[r2SCAN+rVV10] InGaZnO4 in non-crystalline form, reaction Zn-O + H2S → Zn-SH + H-O of one molecule with one Zn-O bond, at one 1.97 Å bond picked for a low transition state and for a low product, with the attacked Zn bonded to 4 O, and the leaving O to 2 Zn and 2 In at angles of 84°, 113° and 166° to the bond, before the molecule comes (remark: a learned potential made the glass): Bader charge of the attacked Zn = 1.29 e, Bader charge of the leaving O = -1.28 e
[r2SCAN+rVV10] ZnSnO3 in non-crystalline form, reaction Zn-O + H2 → Zn-H + H-O of one molecule with one Zn-O bond, at one 2.07 Å bond picked for a low transition state, with the attacked Zn bonded to 4 O, and the leaving O to 3 Zn and 1 Sn at angles of 97°, 111° and 125° to the bond, at the transition state (remark: a learned potential made the glass; reducing the cations instead may be far more favourable): Bader charge of the attacked Zn = 1.27 e, Bader charge of the leaving O = -1.21 e, Bader charge of the molecule's attacking H = -0.33 e, Bader charge of the transferred H = 0.34 e